{"formula": "Sr2YScAg2Se6", "sg": "#8", "xc": "PBEsol", "mean distance from the Sc site to its 6 nearest neighbours [Å]": 2.743}
{"formula": "Cu2InScO4", "sg": "#12", "xc": "r2SCAN", "mean distance from the Sc site to its 6 nearest neighbours [Å]": 2.128}